- CsLiMg2Cl6 (space group C2/c): r2SCAN+rVV10 formation energy per atom -2.1 eV/atom
- Ag3TaSe3S (space group R3m): r2SCAN+rVV10 formation energy per atom -0.5 eV/atom
- MnPtSe4 (space group P2/m): r2SCAN+rVV10 formation energy per atom -0.5 eV/atom
- DyWO4Br (space group P-1): DFT (r2SCAN) energy separation between the two highest valence bands 0.54 eV
- Cs3SrPu2O9 (space group Cm): r2SCAN shifted to the HSE06 gap refractive index at 589 nm in a direction 31° from the a axis 2.15, principal refractive index at 589 nm (axis inclined 32° to c) 2.30, refractive index nb at 589 nm 2.30
- Y2IrGeSi (space group C2/m): DFT (r2SCAN) d ln μ/d ln V of the magnetic moment μ -1.21, bulk modulus 110 GPa
- TiVGeC (space group P63mc): DFT (r2SCAN) perceptual lightness L* 75, CIELAB red-green coordinate a* -1, yellowness (b*) 2, chroma C* 3
- C5H2AgN5 (space group Pna21): hybrid DFT (HSE06) theoretical energy gap 3.2 eV
- BaBiF5 (space group Pbcm): DFT (r2SCAN) Bi–F nearest-neighbor distance 2.09 Å, Ba–F nearest-neighbor distance 2.64 Å
- LaAu2ZnSi (space group I-4m2): DFT (r2SCAN) real part of the dielectric function at 633 nm -2.9, imaginary part of the relative permittivity at 633 nm 25
- Rb3NaCr2Br9 (space group P-3m1): r2SCAN+U+rVV10 net spin moment 0.5 μB per atom
- TlBaScCl6 (space group P-31c): r2SCAN+rVV10 theoretical minimum direct energy gap 3.72 eV, theoretical SOC-corrected band gap 3.56 eV
- Sc2MgPt (space group P4/mmm): DFT (r2SCAN) Sc 3d projected DOS at the Fermi level (states/eV per Sc atom) 0.69, Pt 5d projected DOS at the Fermi level (states/eV per Pt atom) 0.19
- CaV2O6·4H2O (space group P-1): DFT (r2SCAN) electron effective mass at 5° from the a axis 3.2 m0, electron effective mass me* at 7° from the (001) normal 40 m0
- La2RhPd2 (space group Amm2): DFT (r2SCAN) free-carrier plasma energy without interband screening 3.74 eV, lowest bare plasma energy over all polarisations 3.28 eV, lowest plasmon energy 10.96 eV, solar energy absorption of an opaque layer 47 %, daylight transmittance of a 10 nm film 26 %, bandwidth of hyperbolic dispersion 0.00 eV
- SrCdAsI (space group R-3m): r2SCAN+rVV10 energy above the hull (EAH) 18 meV per atom, cohesion energy 3.15 eV/atom, crystallographic density Dx 5.18 g/cc, DFT+SOC formation energy -1.193 eV/atom